* Mo4AlRuN2 (P-6m2), (1,1) superlattice: PBEsol+SOC average DOS within approximately ±0.4 eV of the Fermi level 0.693 states/eV per atom
* IrFe2Co2Ni (P2_1), (2,2) superlattice: PET-OMat-S (machine-learned potential) Hill shear modulus 66.86 GPa, E_VRH 172.4 GPa, Poisson's ratio (Hill) 0.289, polycrystalline P-wave velocity 4.478 km/s, S-wave velocity of the polycrystalline material 2.438 km/s, elastic Debye temperature θD 355.4 K
* NdPt2Ge2 (I4/mmm): mBEEF magnetic moment per atom 0.70 μ_B/atom
* CoZnSn (Amm2): GGA-PBEsol heat of formation -0.10 eV/atom
* Mn3Ni (P-6m2): MEAM (force field) compression modulus 147 GPa
* Po3As2 (R-3m): rev-vdW-DF2 average volume per atom 30.2 Å^3/atom
* Sc2NiPd (P4/mmm), (2,2) superlattice: OFR2 (remark: doubtful: it includes the strain energy of another functional's geometry) heat of formation -0.68 eV/atom
* TaTiSi2 (Pmc2_1), (2,2) superlattice: GGA-PBEsol heat of formation -0.68 eV/atom